Computed values

a-InGaZnO$_{4}$ at a low density of 4.75 g/cm³, 13 O atoms (those within 4 Å of the defect) at an O vacancy holding one H (charge -1; as H on metal; the missing O was bonded to 2 In, 1 Ga and 1 Zn; nearest metals Ga at 1.7 Å, Zn at 2.6 Å, In at 2.6 Å, In at 3.0 Å and Zn at 3.4 Å) by r2SCAN (remark: not checked against measurements; a learned potential made the glass; it may ionize in a larger cell; metals trap two of the electrons, and in HSE06 such forms are almost never as stable as charge +1; includes a lasting rearrangement of the glass; without the cell's charged background, about 0.2 eV higher per unit of positive charge) -> mean initial-state O 1s core-level shift (CLS) in binding energy vs. the same atoms without the defect -0.20 eV